{"formula": "WRhNi6", "sg": "I4/mmm", "xc": "r2SCAN+SOC", "net magnetization [μB/atom]": 0.25}
{"formula": "MnHf2B2", "sg": "P4/mbm", "case": "(101)-oriented surface, d_slab = 8.7 Å", "xc": "PBEsol", "net magnetization [μB/atom]": 0.20}
{"formula": "NdCu2In", "sg": "Fm-3m", "xc": "r2SCAN", "net magnetization [μB/atom]": 0.87}
{"formula": "ZrGd2O5", "sg": "Cmcm", "case": "(001)-oriented surface, d_slab = 10.9 Å", "xc": "PBEsol", "net magnetization [μB/atom]": 1.75}
{"formula": "CrFe5Al4", "sg": "P4/mmm", "xc": "PBEsol", "net magnetization [μB/atom]": 0.13}
{"formula": "AlVO3", "sg": "P21/m", "xc": "HSE06", "remark": "not the ground state", "net magnetization [μB/atom]": 0.40}
{"formula": "Ni3Pt4Fe", "sg": "I4/mmm", "case": "(100)-oriented surface, d_slab = 9.5 Å", "xc": "HSE06", "net magnetization [μB/atom]": 1.08}
{"formula": "Mn2LaGeSi", "sg": "I4mm", "case": "(100)-oriented surface, d_slab = 8.0 Å", "xc": "r2SCAN", "net magnetization [μB/atom]": 1.69}
{"formula": "NiCoFe", "case": "slab model of the (001) surface, with a thickness of about 11 Å, orientation given in the ordered crystal's own axes", "xc": "r2SCAN", "net magnetization [μB/atom]": 1.77}
{"formula": "Ni2PdFeMn2", "sg": "P4mm", "case": "(110)-oriented surface, d_slab = 5.8 Å", "xc": "r2SCAN", "net magnetization [μB/atom]": 2.21}
{"formula": "NpS2", "sg": "P4/nmm", "case": "(001)-oriented surface, d_slab = 22.4 Å", "xc": "LDA", "net magnetization [μB/atom]": 1.16}
{"formula": "Ru2CoNi", "sg": "R-3m", "case": "(11-20) surface, 3.9 Å film", "xc": "r2SCAN", "net magnetization [μB/atom]": 1.13}